Simulation summary

r2SCAN+rVV10 predicts that the reaction Ge-S + HF → Ge-F + H-S of one molecule with one Ge-S bond in amorphous GeS2 network (product of attack on a representative 2.26 Å Ge–S bond, attacked Ge initially coordinated by 4 S, leaving S by 2 Ge at 82° to that bond) (remark: a learned potential made the glass) has a distance between the attacked Ge and the leaving S of 3.74 angstrom, a Ge–F_mol distance at the attacked Ge of 1.77 angstrom, a distance d(F–H) between the molecule's F and the H being transferred of 4.07 angstrom and a S(leaving)–H(transferred) distance of 1.35 angstrom.